r2SCAN run on AlTi3N (space group No. 63) finished: formation energy = -1.09 eV per atom
HSE06 run on K2NiC4N4 (space group No. 14) finished: calculated least direct gap = 5.04 eV
r²SCAN+rVV10 run on Sn7Hf5O24 (space group No. 1) finished: bulk modulus = 199 GPa
r2SCAN run on NbHf2Si2 (space group No. 127), (210) facet finished: work function = 4.11 eV
r2SCAN run on Au2BaO4 (space group No. 65) finished: bulk modulus = 65 GPa
RPBE run on Co9Ge2Si (space group Immm), (001) surface, slab: large finished: adsorption energy of O by RPBE = 0.21 eV
r2SCAN run on Ir2AlO6 (space group No. 60), (110) facet finished: work function = 6.65 eV
HSE06 run on Ga15La8SbO36 (space group No. 8) finished: volume = 13.5 Å³ per atom
HSE06 run on Li2Cr2O7 (space group C2/m) finished: calculated least direct gap = 3.77 eV
r2SCAN run on In2AgSc5 (space group No. 65) finished: volume = 22.5 Å³ per atom
HSE06 run on TiHf2O6 (space group No. 14) finished: calculated band gap = 4.84 eV
r2SCAN run on K3Na2In4I9 (space group I4/mmm) finished: electronic permittivity by r2SCAN = 4.92
r²SCAN+rVV10 run on RhBi2 (space group P21/c), (001) surface finished: work function = 4.37 eV
r²SCAN+rVV10 run on BS (space group No. 12), (20-1) facet finished: surface energy = 0.14 J/m²
HSEsol run on Al5BeCdAg5Te12 (space group No. 5) finished: calculated band gap = 1.91 eV
r²SCAN+rVV10 run on ordered In0.5Al0.5F3 (space group No. 148) finished: calculated band gap = 6.24 eV